Computed values

Within LAK on r2SCAN geometries, an In atom (neighbours O at 2.07, 2.13, 2.13, 2.14 and 2.20 Å; nearest metal In at 3.21 Å; 2.72 Å from the defect) at an O vacancy holding one H (charge 0; as H on metal; the missing O was bonded to 4 In; nearest metals In at 2.1 Å, In at 2.2 Å, In at 2.6 Å, In at 2.7 Å and Ga at 3.6 Å) in amorphous InGaZnO4 of low density (5.53 g/cm³) (remark: a learned potential made the glass; this form is never the stable one in HSE06) is found to have a s-projected atomic spin population (PAW sphere) of -0.001 electrons, a l = 1 projected spin population in the atom's PAW augmentation sphere of -0.001 electrons and a local d spin magnetization in the PAW sphere of 0.000 electrons.